DFT results

Calculations on the decomposition of surface-bound HCO to surface-bound CO and hydrogen adatom on Mo(111) with rev-vdW-DF2 (remark: this method missed its lab check) yield a forward activation barrier from the adsorbed reactant of 0.10 eV.
With RPBE//rev-vdW-DF2, we obtain for splitting of CHC(C)C* into co-products CCC* and CH* on the (10-15) face of ruthenium a forward activation barrier from the adsorbed reactant of 0.62 eV.
Calculations on O2* dissociation to 2 O* on Rh(111) pre-covered with 4.0 Cl atoms/nm² (periodic surface cell of 1.01 square nanometres) with RPBE//rev-vdW-DF2 yield a forward activation barrier from the adsorbed reactant of 0.25 eV, a reverse activation energy relative to the separately adsorbed products of 2.29 eV and a ΔE_TS relative to the clean surface (gas-phase reference for both) of 0.34 eV.
With RPBE//rev-vdW-DF2, we obtain for the reaction Hacac* → acac* + H* on Al/Rh-terminated RhAl(110) (Hacac: acetylacetone (enol), acac: acetylacetonate) (remark: the reactant is unbound in this method, so this means little) a forward activation barrier from the adsorbed reactant of 0.42 eV.
Calculations on the reaction cyclo[CH(SiCl)CHCHCHCH]* → (Cp)* + SiCl* on Si-terminated PtSi(011) (axes b < a < c) with RPBE//rev-vdW-DF2 yield a forward activation barrier from the adsorbed reactant of 0.64 eV.
Calculations on splitting of chemisorbed SiClI into adsorbed SiCl and an iodine adatom on Si-terminated MoSi2(112) with the tetragonal structure with RPBE//rev-vdW-DF2 yield a forward activation barrier from the adsorbed reactant of 0.08 eV.
Calculations on splitting of chemisorbed SiBr2Cl into adsorbed SiBr2 and a chlorine adatom on Si-terminated WSi2(112) with the tetragonal structure with rev-vdW-DF2 (remark: this method missed its lab check) yield a forward activation barrier from the adsorbed reactant of 0.19 eV.
Calculations on the formation of Mo(NH2)(HF)F2* from Mo(NH3)F3* on the Mo/N-terminated (001) surface of β-Mo2N with r2SCAN+rVV10//rev-vdW-DF2 (remark: the same calculation in rev-vdW-DF2 missed its lab check) yield a forward activation barrier from the adsorbed reactant of 1.17 eV.
Calculations on the dissociation step Al(CH3CH(CH2)CH3)2Cl(ad) → Al(CH3CH(CH2)CH3)2(ad) + Cl(ad) on the Al/Ni-terminated NiAl(110) slab with optB88-vdW//rev-vdW-DF2 (remark: the same calculation in rev-vdW-DF2 missed its lab check; the saddle has no imaginary mode on a rigid slab) yield a forward activation barrier from the adsorbed reactant of 0.33 eV and an E_TS − E(gas-phase reactant) of -1.33 eV.
With rev-vdW-DF2, we obtain for loss of one H atom from adsorbed CH2CHCH to the surface, forming CHCHCH* and H*, on Al-terminated CuAl2(001) (θ phase) (remark: this method missed its lab check) a forward activation barrier from the adsorbed reactant of 1.11 eV.
With r2SCAN+rVV10//rev-vdW-DF2, we obtain for the reaction cyclo[CH(SiH2)CHCHCHCH]* → cyclo[CH(SiH)CHCHCHCH]* + H* on Si-terminated NiSi2(111) (remark: the same calculation in rev-vdW-DF2 missed its lab check; the saddle has no imaginary mode on a rigid slab; the barrier may be too low, as DFT didn't follow the whole path) a forward activation barrier from the adsorbed reactant of 0.95 eV.
Calculations on the reaction CHCHCCO* → CHCHC* + CO* on Ir(111) with RPBE//rev-vdW-DF2 yield a forward activation barrier from the adsorbed reactant of 0.29 eV.